DFT results

When MoIr2 (P6/mmm) (on the lattice of MoNi2) is calculated with HSE06 (remark: doubtful), the average Fermi velocity is 9.024 10⁵ m/s.
When NiRhF₆ (P312) is calculated with HSEsol, the calculated bandgap energy is 1.77 eV.
When FePt₂Ni (P4/mmm) is calculated with HISS, the magnetic moment per atom is 1.43 Bohr magnetons per atom.
When Pd₄In₃Sn₂ (C2/m) is calculated with PBEsol, the electronic density of states near the Fermi level (within about 0.2 eV) is 0.369 states/eV per atom.
When MnCoBi₃ (Cmmm) (shear strain of +3.6% between the [001] and [010] directions) is calculated with SOGGA11, the calculated bandgap energy is 0.00 eV.
We ran PET-OMat-S (machine-learned potential) on Pb₃Cd₃SSe₅ (P3m1) (remark: without LO-TO splitting) and found that its highest Γ-point phonon frequency is 203 cm⁻¹.
We ran PBEsol on As₂TeO₆ (Aea2) and found that its E_onset (α = 10 μm⁻¹) is 2.814 eV, its reflectance (589 nm) is 17.86 %, its RI at 589 nm is 2.453, its absorption index k at 589 nm is 0.149, its RI at 193 nm is 2.216 and its absorption index k at 193 nm is 1.131.
When ordered ZnS₀.₅Se₀.₂₅Te₀.₂₅ (Pm) (-1.6% isotropic strain within the (001) plane) is calculated with HSE06, the a is 6.476 Å, the b-axis lattice constant is 3.947 Å, the unit-cell edge length c is 7.034 Å, the crystal density is 4.915 g/cm3, the average nearest-neighbor distance ⟨d_NN⟩ is 2.386 Å and the shortest Se–X distance (X in the first shell) is 2.414 Å.